DFT results

N on O's site in amorphous InGaZnO4 of low density (5.24 g/cm³), at an O site originally bonded to Ga at 1.87 Å, In at 2.11 Å, In at 2.15 Å / HSE06 (relaxed in HSE06) (remark: a learned potential made the glass; not checked against measurements, and a related check on crystals missed; one site in one model) / transition level below conduction band (+1/0) 1.02 eV / transition level below conduction band (0/-1) 1.40 eV / transition level above valence band (+1/-1) 1.42 eV / transition level above valence band (+1/0) 1.61 eV / transition level above valence band (0/-1) 1.23 eV